First-principles data

When the reaction N-H* + Ru(EtCp)(dmpd) → N-Ru(EtCp)* + Hdmpd (Ru(EtCp)(dmpd) = (2,4-dimethylpentadienyl)(ethylcyclopentadienyl)ruthenium) at a full inhibitor layer of acetylacetone (enol) (bound by Hacac + NH2* → C5H7O2* + NH3; 3.4 per nm²), less one molecule per cell, on amorphous Si₃N₄ surface with 4.3 NH₂ nm⁻² and 4.3 NH nm⁻² (1.16 nm² surface unit cell) is calculated with rev-vdW-DF2//r²SCAN+rVV10 (remark: not checked against measurements; its edge-sharing tetrahedra may be unusually reactive; one patch of a glass that a learned potential made; the slab has a lower form), the reaction energy (from the separated reactants to the adsorbed products) is 2.07 eV.
We ran r²SCAN+rVV10 on the pristine monoclinic HfO₂(1̄11) slab after adding 6.9 HCl per nm² as adsorbate (surface unit cell of 1.31 nm²) (remark: a rebuilt layer, which a real surface needn't reach) and found that its highest occupied level of the slab (relative to vacuum) is -7.99 eV and its lowest unoccupied level of the slab (relative to vacuum) is -4.03 eV.
We ran r²SCAN+rVV10 on a gain peak (mostly the O-H stretch of hydrogen-bonded OH bonded to Si; the 3rd highest in wavenumber of 3 such) in the infrared difference spectrum (after less before, reacting groups only, field normal to the surface, 20 cm-1 line width) of the step O-H* + Si(nPr)(OMe)3 → O-Si(nPr)(OMe)2* + MeOH on α-cristobalite SiO2(101) with 4.9 single silanols per nm² (1.6 nm² cell) (remark: such values missed their lab check in r2SCAN+rVV10; the product may have lower forms) and found that its harmonic wavenumber is 3328 cm-1.
We ran PBEsol + defect scattering theory on off-center Cl on the Hf site in dihafnium silicide (I4/mcm, No. 140) (remark: not checked against measurements) and found that its residual resistivity in the dilute limit (averaged over directions) is 65.9 μΩ cm per at.%.
We ran a mean-field microkinetic model on optB88-vdW//rev-vdW-DF2 (worse than guessing on published processes) on the Ir(EtCp)(COD)/O₃/H₂ thermal ALD process for Ir on Ir(111) (doses: 10 Pa for 2 s then 100 Pa for 10 s then 100 Pa for 10 s, with 5 s purges, cod: 1,5-cyclooctadiene) (remark: this model missed its lab check; the model has no sink for the precursor's carbon, so any that stays limits growth; no growth of Ir; that may be false, as this functional puts deposition too far uphill) and found that its net Ir growth per cycle (200 °C) is 0.00 atoms/nm².
We ran HSE06 (partly with r²SCAN force constants) + T-matrix and Boltzmann transport on Ge on In's site in bixbyite In2O3 (Ia-3) (S6-symmetric In site, charge +1, no free-carrier scattering, 1e20 defects/cm³) (remark: the same calculation in r2SCAN missed its lab check on dopants that give free carriers; the defect's scattering is probably a little low) and found that its mean phonon-defect scattering rate (0.5 THz) is 0.0065 ns⁻¹, its mean phonon-defect scattering rate (1 THz) is 0.10 ns⁻¹, its mean phonon-defect scattering rate (1.5 THz) is 0.55 ns⁻¹, its mean phonon-defect scattering rate (2 THz) is 1.9 ns⁻¹, its mean phonon-defect scattering rate (3 THz) is 18 ns⁻¹ and its mean phonon-defect scattering rate (4 THz) is 40 ns⁻¹.
When the N_O defect in a-In-Zn-O (In/Zn = 1/5) (O site, d(O–Zn) = 2.00, 2.11 Å and d(O–In) = 2.15, 2.21 Å in the pristine structure) is calculated with DFT-HSE06 (remark: a learned potential made the glass; not checked against measurements, and a related check on crystals missed; one site in one model), the transition level above valence band (+1/-1) is 1.81 eV.
When an In atom (bonded to 4 O; 3.87 Å from the defect) at interstitial H (charge -1; as H on metal; nearest metals In at 1.9 Å, In at 2.2 Å, In at 2.6 Å, In at 3.2 Å and In at 3.3 Å) in amorphous In-Ga-Zn-O (In:Ga:Zn = 10:1:1) is calculated with LAK on r²SCAN geometries (remark: such values missed their lab check, which had only other elements; a learned potential made the glass; usually not the lowest form at this charge), the quadrupole coupling C_Q of ¹¹⁵In is 117 MHz.
We ran r²SCAN+rVV10 on a •Si≡O_3 centre near the Si(001)/SiO₂ interface (model 3) (3.6 Å into the amorphous SiO2 from interface 2, total charge 0, reaction: Si-H + H′2 → Si-H′ + HH′) (remark: one path at one site in one model; the same calculation in HSE06 missed its lab check) and found that its forward barrier is 2.35 eV, its reverse barrier is 2.62 eV and its reaction energy (final less initial state) is -0.27 eV.
We ran PBEsol ΔSCF on r²SCAN+rVV10 geometries on a C atom (bonded to O, and to O and Ga of the surface) of intact adsorbed CO on amorphous InGaZnO₄ surface with OH at an areal density of 6.9 nm⁻² (adsorption density 0.86 nm⁻²) (remark: not checked against measurements; one small patch, and a learned potential made the glass; the surface is metastable, as it has a lower form; at best metastable, as a reacted form is lower; a bond of the surface opens; less sure, as electrons probably drifted into a level that the hole pulls down) and found that its core-level C 1s binding-energy shift (relative to C bonded to O in gaseous CO) is -4.14 eV.
We ran DFT-r2SCAN on the 12 O atoms (those within 4 Å of the defect) at an O vacancy (charge +2; the missing O was bonded to 2 In and 2 Zn; nearest metals Zn at 2.3 Å, In at 2.4 Å, Zn at 2.5 Å, In at 2.6 Å and Zn at 3.0 Å) in amorphous In-Ga-Zn-O (In:Ga:Zn = 5:1:6) (remark: not checked against measurements; a learned potential made the glass; without the cell's charged background, about 0.2 eV higher per unit of positive charge) and found that its mean initial-state O 1s binding-energy shift (relative to the same atoms without the defect) is 0.27 eV.
We ran DFT-r2SCAN on indium phosphide (F4̄3m, No. 216) (under equibiaxial tensile strain in the (100) plane, relaxed along the normal) and found that its distance between the In-P neighbours that the load stretches most (at 10% biaxial strain) is 2.638 Å, its distance between the In-P neighbours that the load stretches most (at 12% biaxial strain) is 2.656 Å, its distance between the In-P neighbours that the load stretches most (at 14% biaxial strain) is 2.674 Å, its distance between the In-P neighbours that the load stretches most (at 16% biaxial strain) is 2.694 Å, its distance between the In-P neighbours that the load stretches most (at 18% biaxial strain) is 2.714 Å and its distance between the In-P neighbours that the load stretches most (at 20% biaxial strain) is 2.730 Å.